Within PET-OMAD-S (machine-learned potential), BaAuAl₆ (#123) is found to have a polycrystalline shear modulus in the Voigt-Reuss-Hill approximation of 35.68 GPa, a Hill Young's modulus E_H of 90.70 GPa, a single-crystal elastic constant C11 of 110.9 GPa, a single-crystal elastic constant C12 of 33.17 GPa, a single-crystal elastic constant C13 of 49.85 GPa and a single-crystal elastic constant C33 of 107.9 GPa.